Simulation summary

| crystal | space group | case | method | remark | result | measured |
|---|---|---|---|---|---|---|
| PtS2 | - | sheet, +4.8% biaxial strain in its plane | PET-MAD-S 1.6+D3(BJ) (machine-learned potential) | without LO-TO splitting | highest zone-center phonon 322 cm⁻¹ | - |
| Hf3TiO8 | P-42m | on the lattice of Hf3ZrO8 | MS2 | - | electron effective mass 2.44 electron masses | - |
| HfSnS<sub>4</sub> | P-3m1 | - | PBEsol | - | hole mass (harmonic mean over directions) 0.685 m_e | - |
| AgCuAu<sub>2</sub>Sn<sub>2</sub> | Immm | -0.75% uniaxial strain along [001] | PBE | - | density of states within about 0.2 eV of the Fermi level 0.345 states/eV per atom | - |
| calcite lutetium borate | R-3c | +1% biaxial strain in the (0001) plane | HSE06@PBE | - | calculated band gap 7.06 eV | - |
| ScHf<sub>2</sub>Nb | Pmm2 | +1.5% biaxial strain in the (001) plane | MACE-MPA-0 (machine-learned potential) | - | volume 21.7 Å³ per atom | - |
| Mn<sub>3</sub>ZnF<sub>8</sub> | P-42m | +2.4% uniaxial strain along [001], other dimensions held | PBEsol | - | mean distance to the nearest neighbour 2.063 Å; shortest distance from Mn to its first shell of neighbours 2.136 Å; longest distance from Mn to its first shell of neighbours 2.411 Å | - |
| Co<sub>4</sub>Ni<sub>3</sub>Al<sub>7</sub> | P3m1 | - | SevenNet-l3i5 (machine-learned potential) | - | formation energy -0.14 eV per atom | - |
| Al<sub>2</sub>NAs | Pm | - | PW91 | - | density of states within about 0.4 eV of the Fermi level 0.077 states/eV per atom | - |
| ZrTiSn2S8 | - | sheet, +3% biaxial strain in its plane | HSE06 | - | electron affinity 6.17 eV | - |
| GaAgO<sub>2</sub> | P6<sub>3</sub>/mmc | on the lattice of ScAgO2 | PBE | - | calculated band gap 0.21 eV | unstrained GaAgO2 (α, R-3m): band gap 2.4 eV |
| H<sub>2</sub>CdGeO<sub>4</sub> | Pm | -0.5% biaxial strain in the (001) plane | HSE06@PBE | - | calculated band gap 3.02 eV | - |
| ZrTi<sub>2</sub>N<sub>3</sub> | P-3m1 | - | rev-vdW-DF2 | - | volume 10.4 Å³ per atom | - |
| Tl<sub>3</sub>GeF<sub>7</sub> | P4/mbm | -0.8% biaxial strain in the (001) plane | r2SCAN | - | lattice constant a 7.885 Å; lattice constant c 5.991 Å; density 7.299 g/cm³; mean distance to the nearest neighbour 2.174 Å; shortest distance from Ge to its first shell of neighbours 1.806 Å; longest distance from Ge to its first shell of neighbours 1.810 Å | - |
| AlIn<sub>3</sub>O<sub>6</sub> | R3 | -3% biaxial strain in the (10-10) plane | HSE06@PBE | - | calculated band gap 3.19 eV | - |
| RuGe | Pm-3m | - | LDA | - | volume 13.2 Å³ per atom | - |